formula, symmetry, functional, volume [Å³ per atom]
La2Rh3IrSi4, No. 72, DFT (PBEsol), 17.2